Simulation summary

ZnMnTe2 (space group Cm) by DFT-PBE → net magnetization 0.00 μB per atom
Ni4Mn3Al (space group Im-3m) by DFT-r2SCAN → net magnetization 1.86 μB per atom
MnNbSi2 (space group P2_1) by DFT-r2SCAN → net magnetization 0.54 μB per atom
CoCu (space group P-6m2), +2.25% biaxial strain in the (10-10) plane by DFT-PBEsol → net magnetization 0.79 μB per atom
NiAu4 (space group Im-3m), on the lattice of NiHg4 by WC → net magnetization 0.00 μB per atom
MnFe2Pd4Pt5 (space group Pmm2) by DFT (LDA) → net magnetization 1.05 μB per atom
CuFeC2O6 (space group R-3), -0.75% biaxial strain in the (0001) plane by B3LYP → net magnetization 0.50 μB per atom
BaSrRuTiO6 (space group P4/nmm) by DFT-HSE06 → net magnetization 0.20 μB per atom